First-principles data

At the HSE06-D3(BJ) on r²SCAN+rVV10 geometries level, a single HCl molecule on a free-standing h-BN monolayer with a pore formed by removing one six-membered ring and passivating each of the 6 edge atoms with one H (remark: r2SCAN+rVV10 missed its lab check on the few such cases measured; partly strain, at r2SCAN+rVV10's lattice constant) shows a permeation TS energy (gas-phase reference) of 1.92 eV and a through-plane migration barrier (physisorbed state → TS) of 2.14 eV.